First-principles data

As dangling bond backed by one each of Al, Ga and In, with an Br atom added, near the interface of Al2O3 on As-terminated In0.5Ga0.5As(001), in the In0.5Ga0.5As layer, 0.8 Å from its lower arsenic-terminated (001) boundary with Al2O3 (interface 2)
functional: HSE06
remark: one site in one model; shallow levels aren't counted; a lower structure may be missing; the passivant doesn't stay bonded at the defect; the defect moves or rebonds away from this site
thermodynamically stable charge state for all Fermi levels in the In0.5Ga0.5As gap: -1 e

a Ga vacancy near the interface of pseudomorphic In0.5Ga0.5As on InP(001), 8.1 Å into the In0.5Ga0.5As from interface 1, at a site bonded to 4 As
functional: r²SCAN
remark: one site in one model; shallow levels aren't counted; the defect moves or rebonds away from this site
thermodynamically stable charge state for all Fermi levels in the In0.5Ga0.5As gap: 1 e

As-vacancy defect near the interface of pseudomorphically strained In0.5Al0.5As on In0.5Ga0.5As(001), distance into In0.5Ga0.5As from interface 1: 3.7 Å, first coordination shell of 2 Ga and 2 In
functional: r²SCAN
remark: one site in one model; shallow levels aren't counted
thermodynamically stable charge state for all Fermi levels in the In0.5Ga0.5As gap: 1 e